Calculated properties

| crystal | space group | functional | lowest optical phonon at the zone centre (negative if imaginary) [cm⁻¹] |
|---|---|---|---|
| Ba₂CuAuO₄ | P4/mmm | r2SCAN | 72.02 |